Simulation summary

## 3C-SiC in F-43m, interstitial Li, charge +1, no free-carrier scattering
HSE06 (partly with r²SCAN force constants) + T-matrix and Boltzmann transport results
remark: the same calculation in r2SCAN missed its lab check on dopants that give free carriers; the defect's scattering is probably a little low; may not be converged in the phonon mesh
lattice thermal conductivity at 300 K (1e17 defects/cm³): 541 W/(m K)
lattice thermal conductivity at 300 K (1e18 defects/cm³): 539 W/(m K)
lattice thermal conductivity at 300 K (1e19 defects/cm³): 520 W/(m K)
lattice thermal conductivity at 300 K (1e20 defects/cm³): 415 W/(m K)
lattice thermal conductivity at 300 K (1e21 defects/cm³): 238 W/(m K)